DFT results

Crystal	Case	Method	Remark	Result
O adatom on Ti(0001)	-	PBEsol	the program warned about an electronic state	shortest distance to an Ti atom at the most stable adsorption site 1.91 Å; adatom z coordinate at its ground-state site, with the clean surface's topmost atom at z = 0 1.10 Å; absolute Hirshfeld spin moment of the adatom at its most stable site 0.00 μB; hcp versus fcc hollow energy difference, hcp minus fcc 0.382 eV
InGaZnO4 in a low-density amorphous state at 5.53 g/cm³	O atom (bonded to 1 In and 3 Zn at 1.92 to 2.06 Å), pristine structure from quench run 6	r²SCAN with semicore states	such values missed their lab check; a learned potential made the glass; the sign means little, as η is near 1	NQCC C_Q for ¹⁷O -2.01 MHz